Calculated properties

The Ir_Rh defect (site 3 of 3) in LaRh3 intermetallic (C2/m) (substituted fraction x = 1/27) was studied in rev-vdW-DF2 (remark: doubtful: it includes the strain energy of another functional's geometry), where its ΔE_sub equals -0.05 eV. Within HSE06 hybrid DFT, a Ti3GeC(110) slab (Cmcm) (film thickness 6.0 Å) (remark: doubtful: it includes the strain energy of another functional's geometry) is found to have a surface formation energy of 2.60 J m-2. Within DFT (PBEsol), a Zr2TaSiC4(11-20) slab (P3m1) (film thickness 6.8 Å) is found to have a surface formation energy of 1.70 J m-2. Within DFT (PBEsol), the Lu_Mg defect (2-fold site) in magnesium heptaboride (C2/m) (substituted fraction x = 1/8) is found to have a ΔE_sub of -1.25 eV. Within HSE06+D3(BJ), an ultrathin sheet of Hf3Zr2S5Se5 (Cm) (layer count 2) is found to have a conduction band minimum below the vacuum level of 4.98 eV. iridium platinum antimonide (IrPt3Sb8) (R-3) was studied in PET-MAD-S 1.6 (machine-learned potential), where its polycrystalline shear modulus in the Voigt-Reuss-Hill approximation equals 56.74 GPa, its Young's modulus E in the Hill approximation equals 145.1 GPa, its stiffness matrix element C11 equals 182.3 GPa, its stiffness matrix element C12 equals 70.13 GPa, its stiffness matrix element C13 equals 74.98 GPa and its stiffness matrix element C33 equals 178.1 GPa. Within TPSSh, zirconium-site vanadium in strontium lanthanum zirconium oxide (SrLa2ZrO6) (R3) (substituted fraction x = 1/4) is found to have a theoretical max. energy gap near EF of 1.828 eV, a theoretical occupied-unoccupied gap of 1.828 eV, a total spin moment ms of the cell of 1 μB and a maximum local spin moment of 0.920 μB. Within DFT (PBEsol), Ti substituting for Sc (site 2 of 3) in Sc5PtAu4 (P4/mmm) (1 in 20) is found to have a density of states within about 0.4 eV of the Fermi energy of 0.847 states/eV per atom. Within DFT (PBEsol), a GeSiCSn(100) slab (Pmm2) (film thickness 9.0 Å) is found to have a work function of 4.66 eV. Bi substituting for Ge (site 1 of 4) in Ge4Si5C3 (P3m1) (1 in 12) was studied in DFT-LDA, where its ΔE_sub equals 1.17 eV. Within mBEEF, the (110) facet of Sr2MgAg intermetallic (P4/mmm) (film thickness 5.5 Å) is found to have a work function of 2.49 eV. The (110) surface of Zr4Ta2C5 (C2/m) (9.3 Å film) was studied in DFT-LDA, where its work function equals 2.40 eV. Within optPBE-vdW, InAl3AsSb3 (Cm) is found to have a CBM effective mass of 0.08 m0. A (0001) surface slab of CrCo3 intermetallic (around 8 Å in thickness) was studied in mBEEF (remark: doubtful), where its magnetization M equals 0.92 μ_B/atom. The Pb_In defect in Ni2AuIn2 intermetallic (P4/mbm) (substituted fraction x = 1/12) was studied in BLYP (remark: doubtful: it includes the strain energy of another functional's geometry), where its ΔE_sub equals 0.70 eV. The O_C defect (next to 3 Hf and 3 Zr) in Hf3ZrC2N2 (R3m) (substituted fraction x = 1/8) was studied in GAM, where its ΔE_sub equals -3.13 eV.